Simulation summary

formula	space group	functional	bulk modulus K [GPa]
D03-ordered CoFe$_3$	-	DFT-r2SCAN	203
RhPtNaO$_4$	No. 74	DFT-r2SCAN	142
CoAsTe	Pbca	r2SCAN+rVV10	117
TaKO$_2$	No. 160	DFT-r2SCAN	160